ordered FeAs1.5P0.5 (Pm)
functional: r²SCAN
E above hull: 26 meV atom⁻¹
cohesive energy (E_coh): 3.75 eV per atom
density: 7.07 g/cm^3

VAc2N3 (C2/c)
functional: r²SCAN
Bader volume averaged over Ac sites: 22.9 Å^3
Bader volume averaged over V sites: 9.2 Å^3
Bader volume averaged over N sites: 15.1 Å^3

Mg2EuSb2 (P-3m1), 121Sb Mössbauer spectroscopy
functional: r2SCAN+rVV10
Sb Mössbauer isomer shift with respect to InSb: 1.59 mm/s
nuclear quadrupole coupling constant of antimony: -0.10 mm/s
electric field gradient (EFG) V_zz at antimony nuclei: 0.23 ×10²¹ V/m²
(V_xx − V_yy)/V_zz at the Sb site: 0.00

CoSbSe (P2_13)
functional: r²SCAN
⟨q_Bader⟩(Co): 0.14 e
⟨q_Bader⟩(Sb): 0.46 e
⟨q_Bader⟩(Se): -0.60 e

CsZnScSe3 (Cmcm)
functional: r2SCAN+rVV10 shifted to the HSE06 gap
refractive index n_a at 589 nm: 2.65
n_b(589 nm): 2.41
refractive index along the c axis at 589 nm: 2.64

InAgCa (P-62m)
functional: r²SCAN
reflection dip wavelength λ_dip: 740 nm
reflectance R(λ_dip): 67 %

CaIn4Se7 (Pmn21)
functional: r2SCAN+rVV10
average volume per atom: 30.9 Å3/atom

AlInZn (P2_1/m)
functional: r²SCAN
nearest-neighbour Zn–Al distance: 2.52 Å
nearest-neighbour Zn–In distance: 2.91 Å